crystal & space group & system & theory & average DOS within approximately ±0.2 eV of the Fermi level [states/eV per atom] & Fermi velocity averaged over the Fermi surface [10⁵ m/s] & ΔE vs. the undeformed cell [meV per atom] & uniaxial stress (+ tensile, − compressive) [GPa] \\
\hline
Pt$_2$RhSc & P4/mmm, No. 123 & -1% uniaxial strain parallel to [100] & HSE06 & 0.593 & 5.688 & 1.124 & -2.279 \\